DFT results

crystal & space group & case & theory & result \\
\hline
CsTiCuAs2 & I-4m2 & no spin & r2SCAN meta-GGA & calculated VBM–CBM gap 0.65 eV \\
PdLiNaSe$_2$ & Cmc2$_1$ & - & r2SCAN meta-GGA & net magnetization 0.00 μB per atom \\
ZrPbBr$_2$ & P$\bar{3}$m1 & - & r2SCAN+rVV10, for the best-conducting or the mean polarisation & threshold energy for interband transitions to give ε″ = 1 (most conductive or averaged polarisation) 0.58 eV; first plasmon energy E$_p$ (best-conducting or mean polarisation) 1.34 eV \\
Ga$_2$Pd$_4$YSr & P$\bar{6}$m2 & - & DFT (PBEsol) & net magnetization 0.00 μB per atom \\
zinc-blende GaAs & - & temperature: 300, bands: hse06, carriers: electrons, doping: 19 & strained cells' stresses (r2SCAN) & P-wave modulus (AMSET input) 136 GPa \\
Cu$_2$LuSe$_2$I & R$\bar{3}$m & - & r2SCAN meta-GGA & m$_e$* 0.36 m0 \\
Be$_3$Pt$_2$ & I4/mmm & - & r2SCAN+rVV10, from the Fermi surface & average Drude plasma frequency 5.79 eV \\
La2RhIn & P4/mmm & - & r2SCAN+rVV10 & V/N 26.4 Å³ per atom \\
CuLaSi & P6$_3$/mmc & - & r2SCAN meta-GGA & formation enthalpy -0.67 eV per atom \\
KZnSO$_4$F & P4/n & - & r2SCAN meta-GGA & highest zone-centre vibrational wavenumber excluding the longitudinal-optical (LO) shift 1192 cm-1; frequency of the most intense IR-active mode 1097 cm-1; fraction of the total IR intensity in the strongest line 55 %; I$_{IR}$ of the most intense line 2000 km/mol per formula unit; ΣI_IR/V (all modes) 28.93 km/mol per Å³ \\
GaNi$_3$C & Pm$\bar{3}$m & - & r2SCAN meta-GGA & calculated VBM–CBM gap 0.00 eV \\
TlBaH$_3$ & Pm$\bar{3}$m & - & r2SCAN+rVV10 & calculated VBM–CBM gap 0.00 eV \\